formula, space group, system, method, remark, calculated band gap [eV], lab value
In6NP4As, P3m1, at 1 GPa, optPBE-vdW, -, 0.0, -
Hg2AgInSe4, I-42m, -, MS-B86bl, -, 0.0, -
cubic Au3 Se4 V1, P4̄3m, under biaxial strain of +1.5% in the (110) plane, DSH, -, 1.5, -
tetragonal Cu1 Ta1 Ti1, P4/nmm, pressure: 6 GPa, DFT-HSE06, -, 0.0, -
B-type Y₂O₃, -, sheared by +2.25% between the [100] and [010] axes, DD-RSH-CAM, -, 7.0, unstrained Y2O3 (Ia-3): band gap = 5.6 eV (approximate value)
trigonal Al3 Co1 Ni2, P3̄m1, -, PBEsol+DMFT, -, 0.0, -
cubic Mo3 Rh1, Fm3̄m, -, DFT-HSE06, -, 0.0, -
rhombohedral Au1 In1 S2, R3̄m, -1% uniaxial deformation along [0001], ωB97X, -, 6.3, -
monoclinic C2 Ca1 N2 Se2, C2/c, +2.4% uniaxial deformation along [010], r2SCAN0, -, 5.1, -
t-Se, -, pressure: 2 GPa, MS-PBEl, -, 0.8, "Se (trigonal, P3121) at ambient pressure: band gap = 1.87 eV"
tetragonal N1 Pt1 Sr2 Zn1, P4/mmm, -, DFT-PBEsol, -, 0.0, -
rhombohedral Al6 In1 N7, R3m, "uniaxial strain ∥ [0001]: +1%, transverse dimensions constant", DFT-r2SCAN, -, 1.7, -
Ti3Co, P63/mmc, -, HSE12s, doubtful: it relaxed to a cell whose proportions differ from the given one's by over 8%, 0.0, "Ti3Co (phase not stated): band gap = 0 eV (a metal, no gap)"
tetragonal ordered Mg₀.₅Zn₀.₅S, I4₁/amd, -, DFT-r2SCAN, -, 1.5, -
monoclinic Cl6 Hg1 Pt1, C2/m, -, RS-DDH, -, 3.1, -
trigonal Ir1 Li1 O2, P3̄m1, -, TPSSh, -, 2.8, -
orthorhombic ordered SrSe₀.₈Te₀.₂, Immm, "uniaxial strain ∥ [001]: +3.6%, transverse dimensions constant", r2SCAN0, -, 3.7, -
tetragonal Ca1 Mg1 Se2, P4/mmm, -, DFT-HSE06, -, 2.1, -
cubic H1 I3 Rb4, Pm3̄m, -, DFT-r2SCAN, -, 3.2, -
orthorhombic As4 C1 Sn2, Aea2, -, DFT-HSE06, doubtful, 0.4, -
MgZn3S2Se2, P3m1, on the lattice of CdZn3S2Se2, DFT-HSE06, -, 2.6, -
tetragonal Cu2 Ge4 V1 Zr1, P4mm, -, HSE12, -, 0.0, -
monoclinic Ba6 S5 Te1, C2/m, -, evGW@r2SCAN, -, 3.6, -
monoclinic Se2 Te1, C2/m, -, HSE06+D3(BJ), doubtful: it relaxed to a cell whose proportions differ from the given one's by over 8%, 0.5, -